Simulation summary

Q: What does ωB97M-V//ωB97X-D3(BJ) give for the reactant complex of the gas-phase ligand exchange Rh(C2H4)2(acac) + BH3 → RhH(C2H4)2 + BH2OC(CH3)(CHC(CH3)(O)) (singlet; acac: acetylacetonate) (remark: not checked against measurements)?
A: The H − H(separated reactants) at 298 K is -72.0 kJ mol⁻¹.

Task: estimate the r2SCAN-D4//ωB97X-D3(BJ) result for the production of SiH3⁻ plus TaCl4 by dissociative attachment of a free electron to vapor-phase Ta(SiH3)Cl4 (remark: not checked against measurements).
Answer: thermodynamic threshold energy at 0 K 0.56 eV

Q: What does r2SCAN+rVV10 give for bis(cyclopentadienyl)ruthenium adsorbed on a full inhibitor layer of bis(dimethylamino)dimethylsilane (bound by SiMe2(NMe2)2 + H* → SiC4H12N* + C2H7N; 2.1 per nm²), less one molecule per cell, on a-SiO2 (4.1 OH/nm²) (lateral cell area: 1.45 nm²) (remark: not checked against measurements; one patch of a glass that a learned potential made; the reference layer relaxed to a lower form; the slab has a lower form)?
A: The molecular adsorption energy, E(surface + molecule) − E(surface) − E(molecule) is -0.69 eV.

Q: What does LAK on r2SCAN geometries give for an O atom (bonded to 1 Ga and 3 Zn at 1.85 to 2.01 Å) in amorphous oxide with a metal composition of In:Ga:Zn = 1:1:4 (quenched, defect-free, sample ID 2) (remark: such values missed their lab check; a learned potential made the glass)?
A: The ¹⁷O quadrupolar coupling constant C_Q is 2.06 MHz.

Q: What does ωB97M-V//ωB97X-D3(BJ) give for the gas-phase dissociative ionization e⁻ + CrO2Cl(NH2) → CrO2Cl + NH2⁺ + 2 e⁻ (remark: not checked against measurements; unsure, as CCSD(T) disagrees; the double hybrid and the other functionals disagree)?
A: The thermodynamic threshold energy at 0 K is 13.81 eV.

Task: estimate the r2SCAN meta-GGA result for an additional ruthenium atom in the amorphous Ta3N5 matrix (q = +3, ensemble mean over amorphous models, lowest-energy site in each) (remark: a learned potential made the glass).
Answer: Bader effective charge of Ru, positive for electron loss 1.17 e and net magnetic moment (spin) 1 μ_B

Task: estimate the PBE0-D3(BJ)/SMD//B3LYP-D4 result for aqueous Si-O scission with HF as the etching species (Si(OH)2F-OSiH3 cluster for SiO2) (3 additional explicit water molecules, 1 M etchant, associative mechanism) (remark: this method missed its lab check; the change with temperature is unreliable).
Answer: per-bond log10 TST rate (rate in s⁻¹) for 1 M etchant at T = 80 °C 4.7

Task: estimate the r2SCAN ΔSCF result for Ag on the Sn site (Ag_Sn) in cassiterite (SnO2) (charge +1, atom: Sn with 6 O at 2.05 to 2.08 Å, 3.2 Å from the defect) (remark: such values missed their lab check, which had only other elements).
Answer: Sn 3d core-level shift (CLS) referenced to the ideal bulk crystal 0.27 eV, Sn 3d BE shift due to initial-state effects, relative to the perfect lattice 0.35 eV and final-state term of the Sn 3d CLS (referenced to the defect-free bulk) -0.08 eV

Q: What does r2SCAN meta-GGA give for an In atom (neighbours O at 2.02, 2.15, 2.18, 2.18, 2.24 and 2.25 Å; nearest metal In at 3.13 Å; 5.2 Å from the defect) at an O vacancy holding one H (charge 0; as H on metal; the missing O was bonded to 3 Ga; nearest metals Ga at 1.8 Å, In at 2.0 Å, Ga at 2.7 Å, Ga at 3.3 Å and Ga at 3.4 Å) in amorphous indium-gallium oxide (1:1 In:Ga) (remark: a learned potential made the glass; this form is never the stable one in HSE06)?
A: The s contribution to the local spin moment in the PAW sphere is 0.002 electrons, the p spin population ρp inside the atom's PAW sphere is 0.001 electrons and the on-site d spin population (PAW sphere) is 0.001 electrons.

Q: What does optB88-vdW//rev-vdW-DF2 give for CH2CHCHO adsorbed on the Ni (111) facet (remark: the same calculation in rev-vdW-DF2 missed its lab check on binding energies)?
A: The adsorption free energy in the harmonic approximation at 200 °C and 10 Pa is -0.39 eV, the adsorption free energy in the harmonic approximation at 300 °C and 10 Pa is -0.11 eV and the adsorption free energy in the harmonic approximation at 400 °C and 10 Pa is 0.17 eV.

Q: What does ωB97M-V/SMD//B3LYP-D4 with no outer waters give for aqueous [Bi(NH3)(OH)(H2O)5]²⁺ (distorted pentagonal bipyramidal, singlet)?
A: The HOMO energy is -10.720 eV, the energy of the lowest unoccupied molecular orbital (which may be diffuse) is 0.499 eV, the continuum solvation energy is -889.5 kJ mol⁻¹ and the dipole moment about the center of mass is 8.61 D.

Task: estimate the r2SCAN + Boltzmann transport with a constant mean free path result for CrB-type YGe (r2SCAN cell and atomic positions, with b > a > c) (remark: this method missed its lab check; a component's sign depends on the scattering that is assumed; so anisotropic that a polycrystal's value can lie far from the mean).
Answer: ordinary low-field Hall coefficient RH for B ∥ a at 295 K (negative for electrons) -0.101 ×10⁻¹⁰ m³/C, 295 K ordinary Hall coeff. (low field, B along b, − for electrons, + for holes) 1.99 ×10⁻¹⁰ m³/C, low-field ordinary Hall coefficient RH at 295 K for B ∥ c 5.42 ×10⁻¹⁰ m³/C and direction-averaged initial slope dρ_H/dB of the ordinary Hall resistivity at 295 K (negative if electron-like) 2.44 ×10⁻¹⁰ m³/C

Task: estimate the rev-vdW-DF2 result for atomic F adsorbed on N/Ti-terminated TiN(100) (remark: this method missed its lab check).
Answer: E_ads (negative if bound) -5.52 eV and reaction energy of formation from gaseous HF and gaseous H2 -1.63 eV

Task: estimate the r2SCAN-D4/SMD//B3LYP-D4 result for Ge-Ge bond cleavage by F⁻ in the germanium cluster model GeH2(OH)-GeH3 in water (3 additional explicit water molecules, 1 M etchant, associative mechanism) (remark: this method missed its lab check).
Answer: ΔG of the product complex vs. separated reactants (25 °C) 37.7 kJ mol⁻¹

Q: What does r2SCAN molecular dynamics give for one impact of a neutral 15 eV Ar atom on clean Mo(110) surface (incident along the normal, aimed at a point 0.1 Å from the middle of the widest gap between the top atoms, on a line that passes 1.56 Å from Mo at the top and 1.72 Å from Mo at the top, slab at 0 K) (remark: one trajectory, not a mean)?
A: The deepest penetration of the argon projectile beneath the uppermost slab atom (negative if it stays above that atom) is -0.66 angstrom, the r_min(projectile–Mo) over the trajectory is 1.90 angstrom and the largest kinetic energy acquired by a recoiling Mo atom of the target is 2.72 eV.

Q: What does DD-r2SCAN give for Sc on Ga's site next to a vacancy of Ga in wurtzite GaN (P63mc) (net spin 3 μB at charge 0 and 2 μB at charge -1) (remark: the spin is unsure; the carrier moves to other atoms on the way, and a lower barrier may exist; such barriers missed their lab check, and real ones can be far lower)?
A: The Marcus activation energy for hole capture by the defect in charge state -1 is 0.42 eV.

Q: What does HSE06 hybrid DFT give for scandium-doped wurtzite AlN (16.7% of cation sites) with dopants only in alternate basal planes (single-domain configuration, supercell of Al40Sc8N48, σij = 0 for all components)?
A: The d33 is 9.2 pm/V, the d31 is -3.6 pm/V, the d15 is -2.8 pm/V and the d33,f with in-plane substrate clamping, along c is 6.20 pm/V.

Task: estimate the ωB97X-D3(BJ) result for gaseous Au(CO) (name: carbonylgold).
Answer: q_Hirshfeld(Au) 0.01 e, carbonyl ligand Hirshfeld charge q(CO) -0.01 e, Hirshfeld atomic spin population of gold 0.79 and Hirshfeld spin population on the carbonyl ligand 0.21

Task: estimate the rev-vdW-DF2 result for CO on an otherwise clean Co(0001) surface (1.19 intact molecules per nm²).
Answer: min. d(C–Co), adsorbate C to surface Co 1.97 angstrom

Q: What does scalar-relativistic Hartree-Fock give for a single gas-phase pair of neutral Na and Sr atoms (head-on impact, CM-frame energies, lowest electronic state obtained) (remark: not checked against measurements)?
A: The r_min at 1 eV is 2.802 angstrom, the r_min at 3 eV is 2.214 angstrom, the r_min at 10 eV is 1.674 angstrom, the r_min at 30 eV is 1.317 angstrom, the r_min at 100 eV is 0.957 angstrom and the r_min at 300 eV is 0.702 angstrom.

Task: estimate the r2SCAN meta-GGA result for an O atom (bonded to 2 In and 1 Ga; 2.61 Å from the defect) at interstitial H (charge -1; as H on metal; nearest metals In at 1.8 Å, In at 1.9 Å, Ga at 3.1 Å, In at 3.2 Å and In at 3.4 Å) in amorphous indium-gallium oxide (3:1 In:Ga) (remark: such values missed their lab check; a learned potential made the glass; usually not the lowest form at this charge; includes a lasting rearrangement of the glass).
Answer: ¹⁷O quadrupolar coupling constant C_Q 3.50 MHz and EFG asymmetry parameter η 0.70

Task: estimate the ωB97M-V//r2SCAN+rVV10 result for MeNH2 adsorbed on Si(111), with one H on each top Si atom (0.87 intact molecules per nm²) (remark: not checked against measurements).
Answer: adsorption energy E_ads (negative = exothermic) -0.27 eV

Q: What does RPBE on rescaled rev-vdW-DF2 geometries give for a layer of atomic O on the Al-terminated γ-TiAl(110) surface (indices of the four-atom cell, 4.4 O atoms/nm²) (remark: the same calculation in rev-vdW-DF2 missed its lab check on pure metals)?
A: The mean adsorption energy per O atom (O taken from gaseous H2O minus H2, negative if exothermic) is -1.45 eV.

Q: What does ωB97M-V//ωB97X-D3(BJ) give for gaseous SiBrI (name: bromoiodosilylene)?
A: The cation relaxation energy (E_relaxed − E_neutral geometry) is -0.34 eV and the E(anion, optimized) − E(anion, neutral geometry) is -0.27 eV.

Task: estimate the DLPNO-CCSD(T)/CBS//B3LYP-D4 plus ωB97M-V/SMD solvation with no outer waters result for the aqueous complexation equilibrium Cu(C2H3N3)(H2O)2⁺ + C2H3N3 = Cu(C2H3N3)2⁺ + 2 H2O (ligand, in any protonation state: 1,2,4-triazole) (remark: the same calculation in ωB97M-V/SMD missed its lab check; the method's mean absolute error on like measurements is 9.5 log units).
Answer: log₁₀ K_bind (25 °C) 6.8

Q: What does ωB97M-V//ωB97X-D3(BJ) give for gaseous NiH(acac) (acac: acetylacetonate) (remark: the singlet is spin-contaminated, so the true gap may be twice this)?
A: The ES − ET is 28.2 kJ mol⁻¹.

Q: What does r2SCAN meta-GGA give for zinc blende Al0.67Sc0.33N with O on 6.25% of the anion sites and compensating vacancies on 2.08% of the cation sites (stress-free, one quasi-random Al31Sc16N45O3 cell) (remark: not checked against measurements)?
A: The a lattice parameter is 4.535 angstrom.

Q: What does HSE06 (partly with r2SCAN force constants) + T-matrix and Boltzmann transport give for Mn on Si's site in 4H-SiC (P63mc) (4H polytype, quasi-cubic (k) Si site, charge -2, 5 unpaired electrons, no free-carrier scattering, 1e20 defects/cm³) (remark: the same calculation in r2SCAN missed its lab check on dopants that give free carriers; leaves out scattering by the defect's spin or reorientation)?
A: The mean rate of pure mass-difference scattering of phonons by defects at 2 THz is 0.070 ns⁻¹, the mean rate of pure mass-difference scattering of phonons by defects at 3 THz is 0.41 ns⁻¹, the mean rate of pure mass-difference scattering of phonons by defects at 4 THz is 1.6 ns⁻¹, the mean rate of pure mass-difference scattering of phonons by defects at 6 THz is 18 ns⁻¹, the mean rate of pure mass-difference scattering of phonons by defects at 8 THz is 97 ns⁻¹ and the mean rate of pure mass-difference scattering of phonons by defects at 12 THz is 42 ns⁻¹.

Task: estimate the DFT-LDA result for polar orthorhombic (Pca21) Hf0.5Zr0.5O2 with Y on 6.25% of the cation sites, Ti on 3.12% of the cation sites and compensating vacancies on 1.56% of the O sites (stress-free, one quasi-random Zr15Hf14Y2TiO63 cell, uniform polarization reversal with oxygen crossing the cation planes, through Pbcm) (remark: the same calculation in r2SCAN+rVV10 missed its lab check; real films switch at far lower fields).
Answer: intrinsic coercive field for forward switching, from the steepest slope of the energy path 16.5 MV/cm and intrinsic coercive field from the maximum slope of the switching path, backward 18.1 MV/cm

Task: estimate the a collision-limit estimate on r2SCAN-D4//PBE0-D3(BJ) result for the gas-phase reaction Hf(iPr)(NMe2)3 → Hf(NMe2)3 + iPr (remark: not checked against measurements).
Answer: log10 k∞ (s⁻¹), upper bound, 200 °C -8.9, log10 k∞ (s⁻¹), upper bound, 300 °C -3.9 and log10 k∞ (s⁻¹), upper bound, 400 °C -0.4

Q: What does rev-vdW-DF2 give for SiF2/RuSi(110) (CsCl-type, Ru/Si-terminated)?
A: The ΔZPE of adsorption is 0.06 eV, the net QTAIM charge on the adsorbate is 0.18 e, the change in work function due to adsorption of one adsorbate per 0.97 nm² is 0.50 eV and the ω_max of the adsorbate (harmonic) is 837 cm-1.

Task: estimate the r2SCAN+rVV10 result for ferroelectric t-BaTiO3(001) (P4mm) between (001)-oriented iridium plates with no voltage across them (16 cation planes thick, ending in TiO2 below and BaO above, fcc Ir strained to fit the film, abrupt single-domain model, polarized away from the top interface, at the interface that the polarization points toward) (remark: not checked against measurements).
Answer: interlayer spacing between the last cation layer of the film and the first electrode layer 1.94 angstrom, intralayer buckling of the electrode's 1st layer 0.01 angstrom, net Bader charge on the half of the electrode adjacent to the interface 0.30 e/nm², average Bader charge of the film's outermost O atoms -1.16 e and z(outermost O) − z(outermost cations) in the film (z pointing outward) -0.11 angstrom